## Hf2Ti3B2C3 (No. 8), ε_biax = +0.5% in the (010) plane
PET-OMat-S (machine-learned potential) results
mean atomic volume: 11.8 Å³/atom